Simulation summary

When one H atom on suspended 1H-WSe2 monolayer with a closest-spaced top–bottom pair of Se vacancies is calculated with rev-vdW-DF2 on r2SCAN+rVV10 geometries (remark: r2SCAN+rVV10 missed the one such barrier measured; only between two bound sites, not for getting free; partly strain, at r2SCAN+rVV10's lattice constant), the penetration barrier through the sheet from the landing site is 0.50 eV.

When one H atom on free-standing graphene with a divacancy is calculated with r2SCAN+rVV10 (remark: r2SCAN+rVV10 missed the one such barrier measured; a trap on the path costs more to leave; only between two bound sites, not for getting free; leaving the opening costs more), the penetration barrier through the sheet from the landing site is 0.08 eV.

We ran rev-vdW-DF2 on r2SCAN+rVV10 geometries on one Mn atom on free-standing pristine monolayer 1H-WSe2, at 6% biaxial tension (remark: not checked against measurements; a trap on the path costs more to leave; assumes that the spin changes freely) and found that its penetration barrier through the sheet from the landing site is 0.14 eV.

When one Br atom on free-standing graphene with a divacancy whose 4 rim atoms are replaced by N is calculated with HSE06-D3(BJ) on r2SCAN+rVV10 geometries (remark: r2SCAN+rVV10 missed the one such barrier measured; the atom probably desorbs more easily than it passes; partly strain, at r2SCAN+rVV10's lattice constant), the penetration barrier through the sheet from the landing site is 3.63 eV.